* amorphous multicomponent oxide with In, Ga and Zn cations in a mole ratio of 1:2:1, Zn atom (bonded to 4 O; 3.81 Å from the defect) at an O vacancy (charge 0; the missing O was bonded to 1 In and 2 Ga; nearest metals Ga at 1.5 Å, Ga at 1.8 Å, In at 2.9 Å, In at 2.9 Å and Zn at 3.2 Å): r²SCAN (remark: not checked against measurements; a learned potential made the glass; with the core hole its sign may differ) Zn 1s XPS binding energy shift (initial-state approximation) referenced to the mean of all Zn sites in the defect-free film 0.10 eV, Zn 1s BE shift (initial state only, same atom, defective minus pristine) -0.03 eV
* In-Zn-O in the amorphous phase (In:Zn at. ratio 1:2), Zn atom (bonded to 4 O; 3.04 Å from the defect) at an O vacancy holding two H (charge 0; as two H on metals; the missing O was bonded to 2 In and 2 Zn; nearest metals In at 2.1 Å, Zn at 2.2 Å, Zn at 2.4 Å, In at 2.8 Å and Zn at 3.0 Å): r²SCAN (remark: not checked against measurements; a learned potential made the glass; includes a lasting rearrangement of the glass; with the core hole its sign may differ) Zn 1s XPS binding energy shift (initial-state approximation) referenced to the mean of all Zn sites in the defect-free film 0.29 eV, Zn 1s BE shift (initial state only, same atom, defective minus pristine) 0.50 eV
* amorphous multicomponent oxide with In, Ga and Zn cations in a mole ratio of 2:1:3, Zn atom (bonded to 4 O; to 5 O without the defect; 2.30 Å from the defect) at an O vacancy (charge +2; the missing O was bonded to 1 Ga and 3 Zn; nearest metals Zn at 2.3 Å, Zn at 2.4 Å, Zn at 2.6 Å, Ga at 3.0 Å and Zn at 3.4 Å): r²SCAN (remark: not checked against measurements; a learned potential made the glass; without the cell's charged background, about 0.2 eV higher per unit of positive charge; with the core hole its sign may differ) Zn 1s XPS binding energy shift (initial-state approximation) referenced to the mean of all Zn sites in the defect-free film 0.05 eV, Zn 1s BE shift (initial state only, same atom, defective minus pristine) 0.29 eV
* amorphous In-Ga-Zn oxide (In:Ga:Zn = 1:3:6), Zn atom (bonded to 4 O; 3.64 Å from the defect) at interstitial H (charge -1; as a hydroxyl; nearest metals Ga at 2.5 Å, Zn at 2.5 Å, In at 3.0 Å, In at 3.0 Å and Ga at 3.0 Å): r²SCAN (remark: not checked against measurements; a learned potential made the glass; it may ionize in a larger cell; metals trap two of the electrons, and in HSE06 such forms are almost never as stable as charge +1; without the cell's charged background, about 0.2 eV higher per unit of positive charge; with the core hole its sign may differ) Zn 1s XPS binding energy shift (initial-state approximation) referenced to the mean of all Zn sites in the defect-free film -0.28 eV, Zn 1s BE shift (initial state only, same atom, defective minus pristine) -0.14 eV